amorphous phase of Si<sub>4</sub>O<sub>5</sub>N<sub>2</sub>, reaction Si-N + H2 → Si-H + H-N of one molecule with one Si-N bond, at one 1.8 Å bond picked for a low transition state, with the attacked Si bonded to 3 N and 1 O, and the leaving N to 3 Si at angles of 88° and 129° to the bond, with the molecule beside it, before it reacts by r2SCAN+rVV10 (remark: a learned potential made the glass) -> distance from the attacked Si to the leaving N 1.80 Å, distance from the attacked Si to the molecule's attacking H 4.94 Å, distance from the molecule's attacking H to the transferred H 0.75 Å, distance from the leaving N to the transferred H 4.16 Å